DFT results

Crystal & Case & Functional & Remark & ⁷¹Ga quadrupolar coupling constant C_Q [MHz] \\
\hline
InGaZnO$_{4}$ with an amorphous structure & Ga atom (bonded to 4 O; 3.30 Å from the defect) at an O vacancy holding two H (charge +2; as one H on metal and a hydroxyl; the missing O was bonded to 1 In, 1 Ga and 1 Zn; nearest metals Zn at 1.9 Å, Ga at 2.0 Å, In at 2.5 Å, Ga at 2.7 Å and Ga at 3.1 Å) & LAK on r2SCAN geometries & such values missed their lab check; a learned potential made the glass & 13.8 \\